DFT results

PBEsol (partly with r²SCAN force constants) + T-matrix and Boltzmann transport predicts that the point defect Cu<sub>Si</sub> in 4H-SiC (space group P6<sub>3</sub>mc, hexagonal) (4H, Si(h) site, neutral charge state, 3 unpaired electrons, defect concentration 1×10²⁰ cm⁻³) (remark: the same calculation in r2SCAN missed its lab check; leaves out scattering by the defect's spin or reorientation; from a small supercell, whose images affect the defect strongly) has an average phonon-defect scattering rate at 2 THz due to the mass difference only of 0.15 ns⁻¹, an average phonon-defect scattering rate at 3 THz due to the mass difference only of 0.91 ns⁻¹, an average phonon-defect scattering rate at 4 THz due to the mass difference only of 4.0 ns⁻¹, an average phonon-defect scattering rate at 6 THz due to the mass difference only of 66 ns⁻¹, an average phonon-defect scattering rate at 8 THz due to the mass difference only of 93 ns⁻¹ and an average phonon-defect scattering rate at 12 THz due to the mass difference only of 46 ns⁻¹.